formula & symmetry & case & theory & result \\
\hline
MgSnAsP & No. 9 & mobile holes (h⁺) & r²SCAN+SOC & (S²σ/τ)_max at T = 300 K subject to abs(S) ≥ 100 μV/K 9.4 ×10¹⁰ W/(m K² s) \\
Ba$_5$B$_4$O$_{10}$F$_2$ & No. 15 & electron transport & r²SCAN+SOC & maximum PF/τ at 300 K 6.7 ×10¹⁰ W/(m K² s); maximum PF/τ at 600 K 12 ×10¹⁰ W/(m K² s); maximum PF/τ at 900 K 13 ×10¹⁰ W/(m K² s) \\
SrAu$_2$GeSe$_4$ & No. 23 & electron transport & HSE06+SOC & maximum PF/τ at 300 K 8.1 ×10¹⁰ W/(m K² s); maximum PF/τ at 600 K 19 ×10¹⁰ W/(m K² s); maximum PF/τ at 900 K 29 ×10¹⁰ W/(m K² s) \\
Zr$_2$Ni$_2$AlSb & No. 122 & electron transport & HSE06+SOC & maximum PF/τ at 300 K 13 ×10¹⁰ W/(m K² s); maximum PF/τ at 600 K 34 ×10¹⁰ W/(m K² s); maximum PF/τ at 900 K 56 ×10¹⁰ W/(m K² s) \\
MgSnF$_4$ & No. 2 & mobile holes (h⁺) & HSE06+SOC & maximum PF/τ at 300 K 9.6 ×10¹⁰ W/(m K² s); maximum PF/τ at 600 K 20 ×10¹⁰ W/(m K² s); maximum PF/τ at 900 K 28 ×10¹⁰ W/(m K² s) \\
Ba2Lu2O5 & Ima2 & holes & HSE06+SOC & maximum PF/τ at 300 K 6.5 ×10¹⁰ W/(m K² s); maximum PF/τ at 600 K 17 ×10¹⁰ W/(m K² s); maximum PF/τ at 900 K 27 ×10¹⁰ W/(m K² s) \\
CdSeO4·H2O & P21/c & electrons & HSE06+SOC & maximum PF/τ at 300 K 2.7 ×10¹⁰ W/(m K² s); maximum PF/τ at 600 K 7.6 ×10¹⁰ W/(m K² s); maximum PF/τ at 900 K 14 ×10¹⁰ W/(m K² s) \\
gamma-PdCl$_2$ & - & mobile holes (h⁺) & HSE06+SOC & (S²σ/τ)_max at T = 300 K subject to abs(S) ≥ 100 μV/K 5.5 ×10¹⁰ W/(m K² s) \\